Simulation summary

## Ba2 Cu1 Pd6 Sb1 (C2/m, no. 12)
r²SCAN results
reflectivity (450 nm): 51 %
reflectivity (550 nm): 54 %
reflectivity (633 nm): 51 %
reflectivity (650 nm): 51 %